SG4 predicts that tetragonal TaVPd [P4mm] (external pressure of 4.5 GPa) has an atomic volume of 15 Å3/atom. PET-OMat-S (machine-learned potential) predicts that monoclinic GeSi3O8 [P2/m] has an atomic volume of 8 Å3/atom.